Simulation summary

Mo growth on Mo(110) by thermal ALD, half-cycle A: Mo(CH2CHCHCH2)3, half-cycle B: (CH3)2NNH2, doses: 10 Pa for 2 s then 100 Pa for 10 s, with 5 s purges
functional: a mean-field microkinetic model on r²SCAN+rVV10//rev-vdW-DF2 (worse than guessing on published processes)
remark: this model missed its lab check; the precursor already loosens a ligand as it lands; the model has no sink for the precursor's carbon, so any that stays limits growth; no growth of Mo, with solid C favoured; that may be false, as this functional puts deposition too far uphill
net Mo growth per cycle (200 °C): 0.00 atoms/nm²
net Mo growth per cycle (300 °C): 0.00 atoms/nm²
net Mo growth per cycle (400 °C): 0.00 atoms/nm²